compound; space group; theory; calculated electronic band gap [eV]
CuAuIn2Te4; I-42m, #121; r²SCAN+rVV10; 0.0
Y2S; P-3m1, #164; r²SCAN+rVV10; 0.0
CaLaMnSnO6; P1, #1; HSE06; 2.4
K2CuMnBr6; I4/m, #87; HSE06; 1.1
Zr2TiPd4Sb4; I-42m, #121; HSE06; 0.8
LiCr(PO4)(OH); P-1, #2; r²SCAN+U; 3.2
NaAgFeBr5; C2/c; HSE06; 1.6
YFe2GeP; I4mm, #107; HSE06; 0.0
Rb3CeV2O8; P-3m1, #164; HSE06; 2.7
Mg8PtGa2; C2/m, #12; r2SCAN; 0.0
Tl2PbPu3O12; C2, #5; HSE06; 2.5
Pt5CuZn6; Cmmm; r2SCAN; 0.0